First-principles data

formula; system; functional; remark; result
regular Al-Sn bond near the interface of amorphous Al2O3 on SnO(001); 0.7 Å into the SnO from interface 1, total charge 0, reaction: Al-Sn + H2 → Al-H + H-Sn; HSE06+D3(BJ) + transition-state theory with a kT/h prefactor; "one path at one site in one model; the reactants have a lower arrangement; not checked against measurements"; "log10(k_f/s⁻¹) with zero-point energy correction at 125 °C -20.6; log10(k_f/s⁻¹) with zero-point energy correction at 400 °C -6.7"
near-interface N-Ga3 dangling bond for Al2SiO5 on GaN(0001); 1.0 Å into the GaN from interface 2, the N face, (000-1), of GaN against Al2SiO5, total charge 0, reaction: N• + H2 → N-H + H; RPBE + transition-state theory with a kT/h prefactor; "one path at one site in one model; not checked against measurements"; "log10(k_f/s⁻¹) with zero-point energy correction at 125 °C 10.8; log10(k_f/s⁻¹) with zero-point energy correction at 400 °C 11.9; log10 k_−1 (k_−1 in s⁻¹, reverse step, ZPE-corrected) at 125 °C 6.8; log10 k_−1 (k_−1 in s⁻¹, reverse step, ZPE-corrected) at 400 °C 9.5"
Si₂O≡Si• defect at the SiO2/Si0.75Ge0.25(001) interface, Si0.75Ge0.25 pseudomorphic to Si; 0.7 Å into the Si0.75Ge0.25 from interface 2, total charge 0, reaction: Si• + H2 → Si-H + H; r2SCAN + transition-state theory with a kT/h prefactor; "one path at one site in one model; the released atom ends up bonded, not free; the same calculation in HSE06 missed its lab check"; "log10(k_f/s⁻¹) with zero-point energy correction at 125 °C 9.2; log10(k_f/s⁻¹) with zero-point energy correction at 400 °C 11.0; log10 k_−1 (k_−1 in s⁻¹, reverse step, ZPE-corrected) at 125 °C 8.7; log10 k_−1 (k_−1 in s⁻¹, reverse step, ZPE-corrected) at 400 °C 10.7"
nitrogen vacancy near the Si2N2O/Si(001) interface; 0.2 Å into the Si from interface 1, total charge +1, reaction: the N vacancy + H2 → 2 H on its cations; HSE06 + transition-state theory with a kT/h prefactor; "one path at one site in one model; not checked against measurements"; "log10(k_f/s⁻¹) with zero-point energy correction at 125 °C 0.1; log10(k_f/s⁻¹) with zero-point energy correction at 400 °C 5.6; log10 k_−1 (k_−1 in s⁻¹, reverse step, ZPE-corrected) at 125 °C -18.0; log10 k_−1 (k_−1 in s⁻¹, reverse step, ZPE-corrected) at 400 °C -5.1"